Q: What does HSE06 give for CdMgS2 [P4/mmm] (pressure: 12 GPa)?
A: The a is 3.636 Å, the unit-cell parameter c is 5.146 Å, the calculated density is 4.902 g cm⁻³, the nearest-neighbor distance averaged over all atoms is 2.571 Å, the shortest center-to-vertex distance in the Mg coordination polyhedron is 2.571 Å and the d_max from Mg to its first coordination shell is 2.573 Å.